DFT results

Task: estimate the transition-state theory on RPBE with rev-vdW-DF2's prefactor result for a single Si adatom on bare TiN(111), ending in Ti (remark: the same calculation in r2SCAN+rVV10 missed its lab check on barriers; the program warned about an electronic state; the slab's magnetism may be an artefact).
Answer: rate per path of hopping in the easiest direction (25 °C) 2.2e+08 s⁻¹, rate per path of hopping in the easiest direction (100 °C) 1.6e+09 s⁻¹, rate per path of hopping in the easiest direction (250 °C) 1.5e+10 s⁻¹ and rate per path of hopping in the easiest direction (400 °C) 5.4e+10 s⁻¹

Task: estimate the HSE06 on r2SCAN geometries result for an O atom (bonded to 3 In and 1 Zn; 3.55 Å from the defect) at interstitial H (charge -1; as a hydroxyl; nearest metals Zn at 2.3 Å, In at 2.5 Å, In at 2.8 Å, Zn at 2.8 Å and Ga at 3.1 Å) in amorphous In-Ga-Zn-O (In:Ga:Zn = 1:1:2) (remark: such values missed their lab check; a learned potential made the glass; it may ionize in a larger cell; metals trap two of the electrons, and in HSE06 such forms are almost never as stable as charge +1; includes a lasting rearrangement of the glass).
Answer: quadrupole coupling C_Q of ¹⁷O 3.02 MHz

Q: What does DD-RSH-CAM give for a H-on-P substitution (H_P) in cubic BP?
A: The lowest stable charge is -1 e.

Q: What does LDA give for perovskite BaTiO3 with 7 Ca for Ba in 8 formula units (one quasi-random cell, stress-free, space group Pm, pseudocubic axes a ≤ b ≤ c) (remark: the same calculation in r2SCAN+rVV10 missed its lab check; the cell is polar, so this may be a frozen ferroelectric's response)?
A: The soft-mode frequency along a is 58 cm-1, the soft-mode frequency along b is 61 cm-1, the soft-mode frequency along c is 61 cm-1, the soft-mode share of the ionic permittivity along a is 0.65, the soft-mode share of the ionic permittivity along b is 0.22 and the soft-mode share of the ionic permittivity along c is 0.18.

Q: What does HSE06 on r2SCAN geometries give for a Zn atom (bonded to 4 O at 1.87 to 2.15 Å) in amorphous In-Ga-Zn-O (In:Ga:Zn = 1:2:1) (defect-free, quenched sample 4) (remark: such values missed their lab check; a learned potential made the glass)?
A: The quadrupole coupling C_Q of ⁶⁷Zn is -39.5 MHz.

Q: What does r2SCAN+rVV10//rev-vdW-DF2 give for the reaction Al(dmap)Cl* → AlCl* + dmap* on Al/Ni-terminated NiAl(110) (dmap: 1-dimethylamino-2-propoxide) (remark: this method puts whole depositions too far uphill)?
A: The reaction energy (each species adsorbed separately) is 1.08 eV.

Task: estimate the HSE06-D3(BJ)//r2SCAN+rVV10 result for a neutral In atom on Ga's site in GaN(11-20) clean surface (1.14 nm² cell) (remark: r2SCAN+rVV10 missed its lab check).
Answer: segregation energy from the fifth atomic layer to the top atomic layer (negative if favourable) -0.21 eV, segregation energy from the fifth atomic layer to the second atomic layer (negative if favourable) -0.03 eV, segregation energy from the fifth atomic layer to the third atomic layer (negative if favourable) -0.07 eV and segregation energy from the fifth atomic layer to the fourth atomic layer (negative if favourable) 0.03 eV

Q: What does B3LYP-D4/C-PCM with 12 explicit outer waters give for [Ga(NO3)(OH)(H2O)4]+ in water (octahedral, singlet, ligand bound by 1 O; ligand, in any protonation state: nitrate)?
A: The mean bond length from Ga to the ligand's O is 2.099 Å, the mean bond length from Ga to hydroxide is 1.914 Å, the mean bond length from Ga to water is 2.013 Å, the number of hydrogen bonds donated to the outer waters is 8 and the number of hydrogen bonds accepted from the outer waters is 5.

Task: estimate the ωB97M-V//ωB97X-D3(BJ) result for the gas-phase dissociative ionization e⁻ + GaEtCl2 → GaEtCl + Cl⁺ + 2 e⁻ (remark: not checked against measurements).
Answer: thermochemical threshold energy at 0 K 17.34 eV

Q: What does r2SCAN+rVV10 give for Lu-substituted wurtzite AlN (16.7% cation-site substitution) (stress-free, one quasi-random Al40Lu8N48 cell, single domain) (remark: not checked against measurements)?
A: The elastic constant C11 is 335 GPa, the elastic constant C12 is 142 GPa, the elastic constant C13 is 122 GPa, the elastic constant C33 is 291 GPa and the elastic constant C44 is 103 GPa.

Task: estimate the r2SCAN+rVV10 result for H2O adsorbed on OH-terminated amorphous InGaZnO4 (6.9 OH nm⁻²) (coverage 0.86 per nm², intact) (remark: one small patch, and a learned potential made the glass; the surface is metastable, as it has a lower form).
Answer: net Bader charge on the adsorbate 0.00 e and vacuum level shift on adsorption -0.13 eV

Task: estimate the r2SCAN+rVV10 with PBEsol's Born charges and ε∞ result for rutile TiO2 with 1 Zr for Ti in 8 formula units ((001) film at +2% biaxial strain, space group C2, the ideal rutile cell's axes a ≤ b, single domain at 0 K and fixed strain) (remark: this method missed its lab check; functionals disagree on how polar it is; the cell is polar, so this may be a frozen ferroelectric's response; undoped rutile TiO2 comes out much too soft).
Answer: lowest principal static permittivity 158, middle principal static permittivity 184 and highest principal static permittivity 700

Q: What does HSE06-D3//r2SCAN+rVV10 give for (2,4-dimethylpentadienyl)(ethylcyclopentadienyl)ruthenium adsorbed on α-cristobalite SiO2(101) with 2.4 OSiMe3 and 2.4 OH per nm² (coverage 0.61 per nm², intact) (remark: not checked against measurements; distant slab atoms move, so it may depend on the cell's size; one of several forms of this termination)?
A: The adsorption energy (negative if bound) is -0.63 eV.

Task: estimate the harmonic transition-state theory on rev-vdW-DF2 result for the surface reaction SiClN(C(CH3)(NCH3))(CH3)(ads) → Me-amd(ads) + SiCl(ads) on RuSi(110) (CsCl structure type, Ru/Si termination) (Me-amd: N,N'-dimethylacetamidinate) (remark: this method missed its lab check on barriers).
Answer: log10 of the forward rate constant in s⁻¹ (200 °C) 7.8, log10 of the forward rate constant in s⁻¹ (300 °C) 8.6, log10 of the forward rate constant in s⁻¹ (400 °C) 9.2 and log10 of the backward rate constant in s⁻¹ (300 °C, per site at unit coverages) 10.5

Task: estimate the rev-vdW-DF2//r2SCAN+rVV10 result for the wurtzite-structure ZnO (10-10) facet taken from the bare state to a surface loading of 1.5 H atoms per nm² (1.34 nm² cell).
Answer: shift of the vacuum level from the unmodified surface (against the potential deep in the slab) 0.08 eV

Q: What does DD-RSH-CAM give for an Al-on-Hf substitution (Al_Hf) in ordered Hf0.5Zr0.5O2 (P-1, No. 2) (an ordered alloy) (remark: this method missed its lab check)?
A: The transition level above valence band (+1/-1) is 2.03 eV and the transition level below conduction band (+1/-1) is 4.49 eV.